DFT results

r2SCAN predicts that Ru_i in 4H-silicon carbide in P6_3mc (net magnetization 0 μB (q = 0), 1 μB (q = -1)) (remark: one charge is never the lowest (negative U); from an extrapolated curve; such barriers missed their lab check, and real ones can be far lower) has a classical e⁻ capture barrier (CCD curve crossing, q_initial = 0) of 0.01 eV.
r²SCAN ΔSCF on r²SCAN+rVV10 geometries predicts that an N atom (in C7H19N2Sn; bonded to 2 C and Sn, and to Zn of the surface; one of 2 alike) of the adsorbed product of the step O-H* + Sn(iPr)(NMe2)3 → O-Sn(iPr)(NMe2)2* + HNMe2 on hydroxyl-covered wurtzite-type ZnO(0001) bearing 5.6 bridge-bonded OH groups per square nanometer (adsorption density 0.92 nm⁻²) (remark: its lab check passed, but had no case like this; the slab has an unscreened polarization field; the slab's own field lowers the top's lines by roughly 0.2 eV against the substrate's; the product may have lower forms) has a binding energy E_b of the nitrogen 1s level with respect to the vacuum level of the surface without adsorbates (calibrated to one measured line) of 401.42 eV.
rev-vdW-DF2 predicts that the band of the bend of NH bonded to two Si (2 modes per cell) at the reacting site before the step Mo(CO)6 → Mo(CO)5* + CO on (0001) surface of β-Si3N4 bearing 6.0 NH2 and 6.0 NH per square nanometer (computational cell 1.5 nm² in area) (remark: not checked against measurements) has an IR band intensity per simulation cell (electric field along the surface normal) of 23 km/mol.
r²SCAN+rVV10 with HSE06 band edges predicts that Ir_Ge in triclinic Ge4SeS3 in P-1 (ordered alloy, host site 2i (neighbors: 2 × S, 1 × Se, ⟨d⟩ = 2.48 Å)) (remark: spin-orbit coupling matters here, and is left out; less sure for a partly filled d or f shell; a charge may not be stable) has a (2-/3-) charge transition level above the VBM of 1.21 eV and a (2-/3-) charge transition level below the CBM of 0.41 eV.
r²SCAN+rVV10 gives the reaction OH* + phenol → OPh* + H2O (surface group's replacement) on hydroxylated hexagonal La2O3(0001), with 10.0 OH per nm² (1.20 nm² cell) (remark: not checked against measurements; a barrierless path may exist; a higher saddle may lie on the way; the product isn't quite the equation's; the saddle covers only a later part of the step; the saddle covers only part of the step) a ΔE‡_rev (adsorbed products) of 0.11 eV.
r²SCAN with half a core hole gives an O atom (neighbours Ga at 1.82 Å (which has 4 O), Ga at 1.86 Å (4 O), In at 2.23 Å (6 O)) in amorphous oxide of In and Ga in the atomic ratio 1:5 (pristine, quenched model 3, 1 eV broadening, energies calibrated against the measured ZnO peak) (remark: not checked against measurements; a learned potential made the glass) an O K-edge σ_abs at peak 1 of 4 of 1.15 Mb, an O K-edge absorption cross section at the 2nd of 4 peaks of 1.20 Mb, an O K-edge XANES intensity at the top of peak 3 of 4 (as a cross section) of 0.94 Mb and a maximum cross-section of the 4th of 4 peaks in the O K-edge absorption spectrum of 0.39 Mb.
PBEsol ΔSCF on r²SCAN geometries gives the S_Si–Ni_i complex in silicon (charge +2, atom: Ni with 1 S at 2.16 Å and 5 Si at 2.26 to 2.57 Å, part of the defect) (remark: such values missed their lab check, which had only other elements; one k-point can split like atoms by about 0.3 eV; less sure, as charge may have moved towards the hole) a ΔE_B(Ni 2p) relative to Ni_i (q = 0) of 0.92 eV.
transition-state theory on rev-vdW-DF2//r²SCAN+rVV10 gives the reaction CH3* + H* → CH4(g) (recombinative desorption) at neighbouring atoms of two dimers in one row (Ge-CH3 and Ge-H) on Ge(001) 2×1 surface without co-adsorbates (slab model with a 2.56 nm² lateral cell) (remark: r2SCAN+rVV10 missed its lab check on barriers) a common logarithm of the reaction rate constant over the barrier (s⁻¹) at T = 300 °C of -8.0, a common logarithm of the reaction rate constant over the barrier (s⁻¹) at T = 400 °C of -4.8 and a common logarithm of the reaction rate constant over the barrier (s⁻¹) at T = 500 °C of -2.5.